| Crystal | Symmetry | System | Method | Remark | Result |
|---|---|---|---|---|---|
| ZrB2 | P6/mmm, #191 | AlB2-type crystal, [0001] tensile test, cell otherwise free to relax | RPBE | the same calculation in r2SCAN missed its lab check | ideal tensile strength (first peak of the true stress) 51.3 GPa |
| Sc(cyclo[CCHCHCHCH]) adsorbed on Al/Sc-terminated Al3Sc(111) precovered with 6.9 Sc per nm² | - | simulation cell of 1.16 nm² in the surface plane | rev-vdW-DF2 | - | net Bader charge on the adsorbate -0.60 e; work function change on adsorption -0.03 eV; highest harmonic wavenumber of the adsorbate 3113 cm-1 |
| the reaction MoF5* + Si* → MoF4* + SiF* on Mo(110) precovered with 10.7 Si per nm² | - | 1.12 nm² cell | RPBE//rev-vdW-DF2 | a ligand has nearly left the adsorbed molecule; an adsorbed state may be short-lived; the surface itself rearranges; the path may rise further; only an estimate, as no saddle converged | activation barrier from the separately adsorbed reactants 1.38 eV |
| the reaction Si3H8* → SiH3SiH2SiH2* + H* on Si-terminated MnP-type RhSi(011) (axes b < a < c) precovered with 8.8 Cl per nm² | - | 1.58 nm² cell | RPBE//rev-vdW-DF2 | the barrier may be too low, as DFT didn't follow the whole path; the reactant is unbound in this method, so this means little | activation barrier from the adsorbed reactant 0.04 eV |
| one-electron reduction of aqueous [Ni(NH3)4(H2O)2]³⁺ to [Ni(NH3)4(H2O)2]²⁺ | - | - | ωB97M-V/SMD//B3LYP-D4 with no outer waters and a literature proton hydration energy | this method missed its lab check; the method's mean absolute error on like measurements is 0.49 V | standard reduction potential vs SHE 2.16 V |
| monoclinic ZrO2 | P21/c | Ca on Zr's site next to F on O's site, charge 0, spin 1/2, on the O site with 3 Zr at a mean 2.09 Å, about C1 symmetry, nucleus: Ca with 1 F at 2.23 Å and 6 O at 2.26 to 2.40 Å, part of the defect, 2.36 Å from the atom with the most spin | DD-PBE0 on HSE06 geometries | this charge is never the stable one; the sign means little, as η is near 1 | quadrupole coupling eQVzz/h of ⁴³Ca 3.12 MHz |
| Sb-doped ZnTe (F-43m, 6.25% of Te sites substituted, 1.1×10²¹ cm⁻³) | - | neutral dopants in a periodic supercell, lattice constants fixed at the undoped r2SCAN+rVV10 values, without SOC | HSE06 on r2SCAN geometries | this method missed its lab check | theoretical change in the band gap on doping (between the host-like band edges) -0.142 eV |
| AlH(CH3)2/Al-terminated Al3Ti(110) with an I precoverage of 6.4 nm⁻² | - | simulation cell of 1.4 nm² in the surface plane | rev-vdW-DF2 | this method missed its lab check on clean surfaces; the surface itself rearranges; the layer rearranges into a lower form than its reference; an adsorbed state may be short-lived; the layer has a lower arrangement that the search missed; it binds differently on the clean surface | change in adsorption energy from the clean surface (positive if weaker) 0.52 eV |